formula	space group	system	method	substitution energy [eV]
Y4SbAsSe2	P2/m	W substituting for Sb, 1 in 4	HSE	6.74